First-principles data

Calculations on the (0001) surface of 4H-Ge [P63/mmc] (19.7 Å film, hydrogen-capped) with r2SCAN+D3(BJ) (remark: doubtful: it includes the strain energy of another functional's geometry) yield a surface formation energy with respect to the bulk and H₂ molecules of 0.389 J m⁻².